Computed values

r2SCAN+rVV10 gives monoclinic Gd3MnI3 (P2_1/m) an I 5p PDOS per atom integrated over occupied states of 5.2 and a DOS-weighted average of E − E_F over occupied I 5p states of -4.78 eV.
r2SCAN meta-GGA gives monoclinic NaGd2OsO6 (P2_1/c) a Gd 5d PDOS per atom integrated over occupied states of 1.2, an occupied Gd 5d band center relative to the valence band maximum of -3.98 eV, a Gd 4f PDOS per atom integrated over occupied states of 7.1, an occupied Gd 4f band center relative to the valence band maximum of -3.75 eV, an Os 5d PDOS per atom integrated over occupied states of 5.2 and an occupied Os 5d band center relative to the valence band maximum of -4.40 eV.
r2SCAN+U predicts that Ba4CaCu2O6(CO3) (Amm2) (remark: Its Cu is formally divalent, but has no moment here. Opposed spins weren't tried, and may lie lower and have a far wider gap, so this state and its values may be false) has a Ba 5p PDOS per atom integrated over occupied states of 5.9, an occupied Ba 5p band center relative to the valence band maximum of -11.69 eV, a Cu 3d PDOS per atom integrated over occupied states of 9.3, an occupied Cu 3d band center relative to the valence band maximum of -3.35 eV, a C 2p PDOS per atom integrated over occupied states of 1.4 and an occupied C 2p band center relative to the valence band maximum of -7.19 eV.
r2SCAN+rVV10 gives triclinic C14H10Cl2O2 (P-1) a Cl 3p PDOS per atom integrated over occupied states of 5.1 and an occupied Cl 3p band center relative to the valence band maximum of -2.92 eV.
r2SCAN meta-GGA predicts that ScHf3Ir4 (Pmmm) has a Sc 3d PDOS per atom integrated over occupied states of 1.8, a DOS-weighted average of E − E_F over occupied Sc 3d states of -3.19 eV, a Hf 5d PDOS per atom integrated over occupied states of 2.9, a DOS-weighted average of E − E_F over occupied Hf 5d states of -3.76 eV, an Ir 5d PDOS per atom integrated over occupied states of 8.0 and a DOS-weighted average of E − E_F over occupied Ir 5d states of -3.66 eV.
r2SCAN meta-GGA predicts that La2Co2Rh3B4 (Fmmm) has a Rh 4d PDOS per atom integrated over occupied states of 8.1, a DOS-weighted average of E − E_F over occupied Rh 4d states of -3.36 eV, a B 2p PDOS per atom integrated over occupied states of 2.4 and a DOS-weighted average of E − E_F over occupied B 2p states of -3.80 eV.
r2SCAN+U gives rhombohedral Ra4YMn3O12 (R-3m) an Y 4d PDOS per atom integrated over occupied states of 1.4, a DOS-weighted average of E − E_F over occupied Y 4d states of -2.54 eV, a Mn 3d PDOS per atom integrated over occupied states of 4.8, a DOS-weighted average of E − E_F over occupied Mn 3d states of -3.52 eV, an O 2p PDOS per atom integrated over occupied states of 5.1 and a DOS-weighted average of E − E_F over occupied O 2p states of -1.93 eV.
r2SCAN meta-GGA predicts that monoclinic Pd2Pt3Cu2 (C2/m) has a Pd 4d PDOS per atom integrated over occupied states of 9.3, a DOS-weighted average of E − E_F over occupied Pd 4d states of -2.62 eV, a Pt 5d PDOS per atom integrated over occupied states of 9.0, a DOS-weighted average of E − E_F over occupied Pt 5d states of -3.33 eV, a Cu 3d PDOS per atom integrated over occupied states of 9.8 and a DOS-weighted average of E − E_F over occupied Cu 3d states of -2.18 eV.
r2SCAN+rVV10 predicts that BaTh2ZnP4 (Cmcm) has a Ba 5p PDOS per atom integrated over occupied states of 6.0, an occupied Ba 5p band center relative to the valence band maximum of -12.73 eV, a Th 6d PDOS per atom integrated over occupied states of 2.5, a Th 5f PDOS per atom integrated over occupied states of 0.6, an occupied Th 5f band center relative to the valence band maximum of -1.02 eV and a Zn 3d PDOS per atom integrated over occupied states of 9.9.
r2SCAN+rVV10 predicts that tetragonal TiGeTe (P4/nmm) has a Ti 3d PDOS per atom integrated over occupied states of 2.9, a DOS-weighted average of E − E_F over occupied Ti 3d states of -2.10 eV, a Ge 4s PDOS per atom integrated over occupied states of 1.4, a DOS-weighted average of E − E_F over occupied Ge 4s states of -8.93 eV, a Ge 4p PDOS per atom integrated over occupied states of 2.8 and a Te 5s PDOS per atom integrated over occupied states of 1.8.
r2SCAN meta-GGA predicts that Zr2MoRu (P4/mmm) has a Zr 4d PDOS per atom integrated over occupied states of 3.0, a DOS-weighted average of E − E_F over occupied Zr 4d states of -2.03 eV, a Mo 4d PDOS per atom integrated over occupied states of 5.4, a DOS-weighted average of E − E_F over occupied Mo 4d states of -1.50 eV, a Ru 4d PDOS per atom integrated over occupied states of 7.4 and a DOS-weighted average of E − E_F over occupied Ru 4d states of -2.31 eV.
r2SCAN meta-GGA gives orthorhombic Cu2IrO6 (Pnnm) a Cu 3d PDOS per atom integrated over occupied states of 9.0, a DOS-weighted average of E − E_F over occupied Cu 3d states of -3.13 eV, an Ir 5d PDOS per atom integrated over occupied states of 6.1, a DOS-weighted average of E − E_F over occupied Ir 5d states of -4.94 eV, an O 2p PDOS per atom integrated over occupied states of 4.8 and a DOS-weighted average of E − E_F over occupied O 2p states of -3.74 eV.
r2SCAN+U gives monoclinic Hg2PuF4 (C2/m) a F 2p PDOS per atom integrated over occupied states of 5.5 and a DOS-weighted average of E − E_F over occupied F 2p states of -5.25 eV.
r2SCAN meta-GGA predicts that monoclinic CuTh2(PO4)3 (C2/c) has a Cu 3d PDOS per atom integrated over occupied states of 9.7, an occupied Cu 3d band center relative to the valence band maximum of -0.69 eV, a Th 6d PDOS per atom integrated over occupied states of 1.3, an occupied Th 6d band center relative to the valence band maximum of -5.82 eV, a Th 5f PDOS per atom integrated over occupied states of 0.6 and an occupied Th 5f band center relative to the valence band maximum of -4.42 eV.
r2SCAN meta-GGA predicts that hexagonal ErHg3 (P6_3/mmc) has an Er 5d PDOS per atom integrated over occupied states of 2.7, a DOS-weighted average of E − E_F over occupied Er 5d states of -2.56 eV, a Hg 5d PDOS per atom integrated over occupied states of 9.9 and a DOS-weighted average of E − E_F over occupied Hg 5d states of -7.78 eV.
r2SCAN+U gives orthorhombic BiMn2O5 (Pbam) a Bi 6s PDOS per atom integrated over occupied states of 1.8, an occupied Bi 6s band center relative to the valence band maximum of -8.25 eV, a Bi 6p PDOS per atom integrated over occupied states of 1.2, an occupied Bi 6p band center relative to the valence band maximum of -4.30 eV, a Mn 3d PDOS per atom integrated over occupied states of 4.8 and an occupied Mn 3d band center relative to the valence band maximum of -3.95 eV.
r2SCAN meta-GGA predicts that monoclinic V2CoRhGe2 (Pm) has a Ge 4s PDOS per atom integrated over occupied states of 1.4, an occupied Ge 4s band center relative to the valence band maximum of -8.96 eV, a Ge 4p PDOS per atom integrated over occupied states of 3.1 and an occupied Ge 4p band center relative to the valence band maximum of -3.06 eV.
r2SCAN+rVV10 gives monoclinic Ba6Sb2PSe (P2_1/c) a Ba 5p PDOS per atom integrated over occupied states of 6.0, a DOS-weighted average of E − E_F over occupied Ba 5p states of -14.43 eV, a Sb 5s PDOS per atom integrated over occupied states of 1.8, a DOS-weighted average of E − E_F over occupied Sb 5s states of -8.77 eV, a Sb 5p PDOS per atom integrated over occupied states of 4.9 and a DOS-weighted average of E − E_F over occupied Sb 5p states of -1.96 eV.
r2SCAN meta-GGA predicts that tetragonal La5Fe2Cu (I4/mcm) has a La 5d PDOS per atom integrated over occupied states of 2.4, a DOS-weighted average of E − E_F over occupied La 5d states of -1.37 eV, a La 4f PDOS per atom integrated over occupied states of 0.2, a DOS-weighted average of E − E_F over occupied La 4f states of -0.97 eV, a Fe 3d PDOS per atom integrated over occupied states of 6.7 and a DOS-weighted average of E − E_F over occupied Fe 3d states of -2.31 eV.
r2SCAN meta-GGA predicts that monoclinic Sc4Sb3 (C2/m) has a Sc 3d PDOS per atom integrated over occupied states of 1.8, a DOS-weighted average of E − E_F over occupied Sc 3d states of -2.01 eV, a Sb 5s PDOS per atom integrated over occupied states of 1.6, a DOS-weighted average of E − E_F over occupied Sb 5s states of -9.78 eV, a Sb 5p PDOS per atom integrated over occupied states of 4.0 and a DOS-weighted average of E − E_F over occupied Sb 5p states of -2.97 eV.
r2SCAN+U gives monoclinic BiCoSnO5 (C2/c) a Bi 6s PDOS per atom integrated over occupied states of 1.9, an occupied Bi 6s band center relative to the valence band maximum of -8.76 eV, a Bi 6p PDOS per atom integrated over occupied states of 1.2, an occupied Bi 6p band center relative to the valence band maximum of -3.76 eV, a Co 3d PDOS per atom integrated over occupied states of 6.8 and an occupied Co 3d band center relative to the valence band maximum of -4.41 eV.
r2SCAN meta-GGA predicts that orthorhombic Fe3Rh13 (Amm2) has a Fe 3d PDOS per atom integrated over occupied states of 6.4, a DOS-weighted average of E − E_F over occupied Fe 3d states of -3.65 eV, a Rh 4d PDOS per atom integrated over occupied states of 8.2 and a DOS-weighted average of E − E_F over occupied Rh 4d states of -3.01 eV.
r2SCAN meta-GGA gives Ni7Ir3 (C2/m) a Ni 3d PDOS per atom integrated over occupied states of 8.7, a DOS-weighted average of E − E_F over occupied Ni 3d states of -2.40 eV, an Ir 5d PDOS per atom integrated over occupied states of 8.1 and a DOS-weighted average of E − E_F over occupied Ir 5d states of -3.52 eV.
r2SCAN meta-GGA predicts that tetragonal Hf2Pt9In (P4/mmm) has an In 5p PDOS per atom integrated over occupied states of 2.1 and a DOS-weighted average of E − E_F over occupied In 5p states of -4.75 eV.